Calculated properties

crystal  case  method  remark  lowest unoccupied energy level of the product slab with respect to vacuum, without any gaseous by-product [eV]
hydroxylated α-Al2O3(0001) surface bearing 15.3 bridging OH per nm²  reaction O-H* + O-Al(iBu)2* → (O)2Al(iBu)* + isobutane (later ligand exchange; following O-H* + Al(iBu)3 → O-Al(iBu)2* + isobutane; the grafted Al is bonded to one O and one OH of the surface), lateral cell size 1.37 nm²  HSE06-D3(BJ)//r2SCAN+rVV10  -  -0.87
hydroxylated monoclinic HfO2 (-111) with terminal and bridging OH densities of 2.3 and 2.3 nm⁻² respectively  reaction O-H* + ZnMe2 → O-ZnMe* + CH4 (first ligand exchange), lateral cell size 1.31 nm²  HSE06-D3(BJ)//r2SCAN+rVV10  the reference surface relaxed to a lower form  -1.44
(11-20) surface of 4H-SiC with H adsorbed on the remaining sites  reaction F* + H* → HF(g) (recombinative desorption) at two bonded surface atoms (Si-F and C-H), lateral cell size 1.07 nm²  HSE06-D3(BJ)//r2SCAN+rVV10  its k-points omit Γ, so the gap may be too wide  -2.74
α-cristobalite SiO2(101) with a single-silanol density of 4.9 nm⁻²  reaction O-AlMe(OH)* + H2O → O-Al(OH)2* + CH4 (co-reactant's ligand exchange; following O-H* + AlMe3 → O-AlMe2* + CH4 and then O-AlMe2* + H2O → O-AlMe(OH)* + CH4; the grafted Al is bonded to one O and one OH of the surface), lateral cell size 1.63 nm²  HSE06-D3(BJ)//r2SCAN+rVV10  -  -1.31
otherwise bare Si(001)-2×1  reaction CH3* + H* → CH4(g) (recombinative desorption) at facing atoms of two dimer rows (Si-CH3 and Ge-H), lateral cell size 2.36 nm²  HSE06-D3(BJ)//r2SCAN+rVV10  a bare dimer is flat rather than buckled in some state; its k-points omit Γ, so the gap may be too wide  -4.53